Computed values

With DFT-HSE06, we obtain for Ni$_{3}$Zr$_{2}$Si$_{4}$ [P$\bar{3}$m1] (remark: doubtful: it includes the strain energy of another functional's geometry) a formation energy of -0.4 eV/atom.

With OFR2, we obtain for Pt$_{2}$CoSc$_{3}$ [P4/mmm] (ε$_{biax}$ = +1.5% in the (001) plane) (remark: doubtful) a spin polarisation near the Fermi level of 25.02 % and a largest spin moment on one atom of 1.170 μB.